crystal  case  theory  remark  core-level Hf 4f7/2 binding energy (from the vacuum level of the adsorbate-free surface, calibrated to one measured line) [eV]
amorphous HfO2 surface at a coverage of 6.7 OH per nm²  surface Hf atom (bonded to 6 O, and to Cl of the adsorbate; 3.1 Å below the adsorbate-free surface's top heavy atom) beside intact adsorbed SiCl4, adsorbed at an areal density of 0.84/nm²  r²SCAN ΔSCF on r²SCAN+rVV10 geometries  its lab check passed, but had no case like this; one small patch, and a learned potential made the glass; its calibration, in a metal, may not carry over; at best metastable, as a reacted form is lower; less sure for a transition metal in a compound  21.09